| Compound | Symmetry | Case | Theory | Remark | Result |
|---|---|---|---|---|---|
| HfO2 | Pca21 | Li on Hf's site | DFT-HSE06 | a further charge may be stable | highest stable charge 1 e; lowest stable charge -3 e |
| splitting of chemisorbed Al(CH$_{3}$)I into adsorbed Al(CH$_{3}$) and an iodine adatom on Al-terminated Al$_{3}$Ti(110) | - | - | harmonic transition-state theory on rev-vdW-DF2 | this method missed its lab check on barriers | log10 of the forward rate constant in s⁻¹ (200 °C) 11.9; log10 of the forward rate constant in s⁻¹ (300 °C) 12.0; log10 of the forward rate constant in s⁻¹ (400 °C) 12.0; log10 of the backward rate constant in s⁻¹ (300 °C, per site at unit coverages) 12.3 |